polar orthorhombic (Pca21) ZrO2 with Y on 6.25% of the cation sites and compensating vacancies on 1.56% of the O sites, clamped to the polar phase's (001) plane at +3% biaxial strain, in its own lowest orientation, one quasi-random Zr30Y2O63 cell; DFT-PBEsol (remark: not checked against measurements); energy relative to the polar Pca21 film: -22.0 meV per formula unit
tetragonal polymorph of Hf0.5Zr0.5O2 (P42/nmc) with germanium replacing 6.25% of the host cations, ε_xx = ε_yy = +1% referred to the polar phase's (111) plane, this phase's own lowest-energy orientation, one SQS realization, Hf15Zr15Ge2O64; DFT (LDA) (remark: the same calculation in r2SCAN+rVV10 missed its lab check; the tetragonal cell is distorted, and is tetragonal only on average); energy relative to the polar Pca21 film: -2.0 meV per formula unit
polar orthorhombic (Pca21) Hf0.5Zr0.5O2 with Mg on 3.12% of the cation sites and compensating vacancies on 1.56% of the O sites, ε_xx = ε_yy = -1% referred to the polar phase's (001) plane, this phase's own lowest-energy orientation, one SQS realization, Zr16Hf15MgO63; HSE06 on r2SCAN+rVV10 geometries (remark: not checked against measurements); energy relative to the polar Pca21 film: 0.0 meV per formula unit
monoclinic Hf0.5Zr0.5O2, space group P21/c, doped with yttrium (6.25% of cation sites) and containing 1.56% compensating oxygen vacancies, ε_xx = ε_yy = +2% referred to the polar phase's (001) plane, this phase's own lowest-energy orientation, one SQS realization, Hf15Zr15Y2O63; DFT-r2SCAN (remark: not checked against measurements); energy relative to the polar Pca21 film: -77.5 meV per formula unit
polar orthorhombic (Pca21) ZrO2 with Sc on 6.25% of the cation sites and compensating vacancies on 1.56% of the O sites, ε_xx = ε_yy = -3% referred to the polar phase's (001) plane, this phase's own lowest-energy orientation, one SQS realization, Zr30Sc2O63; HSE06 on r2SCAN+rVV10 geometries (remark: not checked against measurements); energy relative to the polar Pca21 film: -56.8 meV per formula unit
antipolar o-HfO2 (Pbca) with uncompensated V_O on 3.12% of O sites, Hf32O62 supercell in its lowest-energy orientation, clamped to the 0% biaxially strained (001) plane of the polar phase; r2SCAN+rVV10 (remark: not checked against measurements); energy relative to the polar Pca21 film: -19.5 meV per formula unit
antipolar orthorhombic Pbca ZrO2 with a calcium cation fraction of 3.12% and a compensating oxygen-vacancy concentration of 1.56% of O sites, ε_xx = ε_yy = -1% referred to the polar phase's (111) plane, this phase's own lowest-energy orientation, one SQS realization, Zr31CaO63; DFT (LDA) (remark: not checked against measurements); energy relative to the polar Pca21 film: -14.1 meV per formula unit
antipolar orthorhombic Pbca ZrO2 with a strontium cation fraction of 3.12% and a compensating oxygen-vacancy concentration of 1.56% of O sites, ε_xx = ε_yy = -1% referred to the polar phase's (111) plane, this phase's own lowest-energy orientation, one SQS realization, Zr31SrO63; DFT (LDA) (remark: not checked against measurements); energy relative to the polar Pca21 film: -15.8 meV per formula unit
antipolar orthorhombic (Pbca) ZrO2 with Ce on 6.25% of the cation sites, clamped to the polar phase's (111) plane at 0% biaxial strain, in its own lowest orientation, one quasi-random Zr30Ce2O64 cell; DFT-r2SCAN (remark: not checked against measurements); energy relative to the polar Pca21 film: -5.2 meV per formula unit
monoclinic Hf0.5Zr0.5O2, space group P21/c, doped with lanthanum (6.25% of cation sites) and containing 1.56% compensating oxygen vacancies, ε_xx = ε_yy = +3% referred to the polar phase's (001) plane, this phase's own lowest-energy orientation, one SQS realization, Hf15Zr15La2O63; r2SCAN+rVV10 (remark: not checked against measurements); energy relative to the polar Pca21 film: -67.9 meV per formula unit
monoclinic (P21/c) HfO2, clamped to the polar phase's (011) plane at -3% biaxial strain, in its own lowest orientation; r2SCAN+rVV10 (remark: not checked against measurements); energy relative to the polar Pca21 film: -97.0 meV per formula unit
Mg-doped tetragonal (P42/nmc) HfO2 with Mg on 3.12% of cation sites and compensating vacancies on 1.56% of O sites, ε_xx = ε_yy = 0% referred to the polar phase's (111) plane, this phase's own lowest-energy orientation, one SQS realization, Hf31MgO63; DFT-PBEsol (remark: the same calculation in r2SCAN+rVV10 missed its lab check; the tetragonal cell is distorted, and is tetragonal only on average); energy relative to the polar Pca21 film: 46.2 meV per formula unit